First-principles data

Q: What does optPBE-vdW give for Mg2Ga2O2Se3 in P-3m1 (remark: without LO-TO splitting)?
A: The highest Γ-point phonon frequency is 677 cm^-1.

Q: What does PET-OMAD-S (machine-learned potential) give for Ga4Al2N5As in #8 (remark: without LO-TO splitting)?
A: The highest Γ-point phonon frequency is 729 cm^-1.